Simulation summary

| compound | symmetry | theory | result |
|---|---|---|---|
| TiPdZn | P-3m1 | r²SCAN | ε2^inter(0.5 eV) 90; ε2^inter(0.75 eV) 75; ε2^inter(1 eV) 49; ε2^inter(1.25 eV) 33; ε2^inter(1.5 eV) 25; ε2^inter(2 eV) 19 |
| Zr7Rh3 | P63mc | r²SCAN | ε2^inter(0.5 eV) 107; ε2^inter(0.75 eV) 76; ε2^inter(1 eV) 50; ε2^inter(1.25 eV) 37; ε2^inter(1.5 eV) 34; ε2^inter(2 eV) 22 |
| Ni7GaSi2 | I4/mmm | r²SCAN | ε2^inter(0.5 eV) 136; ε2^inter(0.75 eV) 55; ε2^inter(1 eV) 57; ε2^inter(1.25 eV) 39; ε2^inter(1.5 eV) 31; ε2^inter(2 eV) 17 |
| AsOY2 | R-3m | r²SCAN | ε2^inter(0.5 eV) 0.02; ε2^inter(0.75 eV) 4.4; ε2^inter(1 eV) 16; ε2^inter(1.25 eV) 11; ε2^inter(1.5 eV) 5.7; ε2^inter(2 eV) 6.7 |
| As4ScSr2Zr | P2/m | r²SCAN+rVV10 | ε2^inter(0.5 eV) 17; ε2^inter(0.75 eV) 15; ε2^inter(1 eV) 11; ε2^inter(1.25 eV) 13; ε2^inter(1.5 eV) 11; ε2^inter(2 eV) 10 |
| CaGe4LaRh4 | P4/mmm | r²SCAN | ε2^inter(3 eV) 12; ε2^inter(5 eV) 7.0 |
| Ga4In4Mg | I4/mmm | r²SCAN | ε2^inter(0.5 eV) 228; ε2^inter(0.75 eV) 132; ε2^inter(1 eV) 80; ε2^inter(1.25 eV) 56; ε2^inter(1.5 eV) 43; ε2^inter(2 eV) 18 |
| Sn6SrY | P4/mmm | r²SCAN | ε2^inter(0.5 eV) 110; ε2^inter(0.75 eV) 80; ε2^inter(1 eV) 69; ε2^inter(1.25 eV) 51; ε2^inter(1.5 eV) 39; ε2^inter(2 eV) 20 |
| Mo4Nb4V3 | C2/m | r²SCAN | ε2^inter(0.5 eV) 109; ε2^inter(0.75 eV) 57; ε2^inter(1 eV) 40; ε2^inter(1.25 eV) 33; ε2^inter(1.5 eV) 31; ε2^inter(2 eV) 29 |
| Fe4NbPt | F-43m | r²SCAN | ε2^inter(0.5 eV) 104; ε2^inter(0.75 eV) 72; ε2^inter(1 eV) 58; ε2^inter(1.25 eV) 42; ε2^inter(1.5 eV) 39; ε2^inter(2 eV) 29 |
| AuRh2Ta | P4/mmm | r²SCAN | ε2^inter(0.5 eV) 13; ε2^inter(0.75 eV) 20; ε2^inter(1 eV) 30; ε2^inter(1.25 eV) 38; ε2^inter(1.5 eV) 34; ε2^inter(2 eV) 38 |
| Ag7Au3Sb | P3m1 | r²SCAN | ε2^inter(0.5 eV) 134; ε2^inter(0.75 eV) 83; ε2^inter(1 eV) 41; ε2^inter(1.25 eV) 26; ε2^inter(1.5 eV) 22; ε2^inter(2 eV) 10 |
| Pt2Sc3 | R-3 | r²SCAN | ε2^inter(3 eV) 8.8; ε2^inter(5 eV) 8.8 |
| AsCuFLa | P4/nmm | r²SCAN | ε2^inter(3 eV) 12; ε2^inter(5 eV) 5.8 |
| AsSe | P-3m1 | r²SCAN+rVV10 | ε2^inter(3 eV) 27; ε2^inter(5 eV) 4.5 |
| SrAg3In2 | P63/mmc | r²SCAN | ε2^inter(0.5 eV) 43; ε2^inter(0.75 eV) 42; ε2^inter(1 eV) 25; ε2^inter(1.25 eV) 23; ε2^inter(1.5 eV) 17; ε2^inter(2 eV) 17 |
| Au2PdPt4 | Cmmm | r²SCAN | ε2^inter(0.5 eV) 134; ε2^inter(0.75 eV) 85; ε2^inter(1 eV) 55; ε2^inter(1.25 eV) 36; ε2^inter(1.5 eV) 29; ε2^inter(2 eV) 19 |
| Au4BaMgZn2 | R-3m | r²SCAN | ε2^inter(3 eV) 6.9; ε2^inter(5 eV) 4.3 |
| As2NaSn2 | R-3m | r²SCAN+rVV10 | ε2^inter(0.5 eV) 0.01; ε2^inter(0.75 eV) 0.48; ε2^inter(1 eV) 8.6; ε2^inter(1.25 eV) 18; ε2^inter(1.5 eV) 8.3; ε2^inter(2 eV) 12 |
| BPt4 | Ccce | r²SCAN | ε2^inter(0.5 eV) 73; ε2^inter(0.75 eV) 44; ε2^inter(1 eV) 31; ε2^inter(1.25 eV) 24; ε2^inter(1.5 eV) 19; ε2^inter(2 eV) 16 |
| Nb5Si3 | I4/mcm | r²SCAN | ε2^inter(3 eV) 16; ε2^inter(5 eV) 11 |
| Cu2Zr | Cmcm | r²SCAN | ε2^inter(0.5 eV) 49; ε2^inter(0.75 eV) 36; ε2^inter(1 eV) 34; ε2^inter(1.25 eV) 30; ε2^inter(1.5 eV) 28; ε2^inter(2 eV) 26 |
| BaInPd | Pbcm | r²SCAN | ε2^inter(3 eV) 9.3; ε2^inter(5 eV) 3.8 |
| AlGaSr2 | P2_1/m | r²SCAN | ε2^inter(3 eV) 6.8; ε2^inter(5 eV) 5.4 |
| AsCHf3 | Cmcm | r²SCAN | ε2^inter(0.5 eV) 34; ε2^inter(0.75 eV) 31; ε2^inter(1 eV) 31; ε2^inter(1.25 eV) 26; ε2^inter(1.5 eV) 25; ε2^inter(2 eV) 19 |
| Ni6GaGe | P4/mmm | r²SCAN | ε2^inter(0.5 eV) 34; ε2^inter(0.75 eV) 65; ε2^inter(1 eV) 86; ε2^inter(1.25 eV) 71; ε2^inter(1.5 eV) 50; ε2^inter(2 eV) 27 |
| Mg8SrZn4 | I4/mmm | r²SCAN | ε2^inter(0.5 eV) 129; ε2^inter(0.75 eV) 71; ε2^inter(1 eV) 53; ε2^inter(1.25 eV) 48; ε2^inter(1.5 eV) 34; ε2^inter(2 eV) 18 |
| AlPt5Sc2 | Pbam | r²SCAN | ε2^inter(0.5 eV) 41; ε2^inter(0.75 eV) 31; ε2^inter(1 eV) 24; ε2^inter(1.25 eV) 25; ε2^inter(1.5 eV) 30; ε2^inter(2 eV) 32 |
| Sc2IrPdAl4 | Amm2 | r²SCAN | ε2^inter(3 eV) 12; ε2^inter(5 eV) 9.6 |
| GaNi4Si3Y2 | P-4m2 | r²SCAN | ε2^inter(3 eV) 8.9; ε2^inter(5 eV) 8.0 |
| ErTl3 | Pm-3m | r²SCAN | ε2^inter(3 eV) 9.5; ε2^inter(5 eV) 5.5 |
| Ag2Ba3Mg4 | C2/m | r²SCAN | ε2^inter(3 eV) 5.6; ε2^inter(5 eV) 2.3 |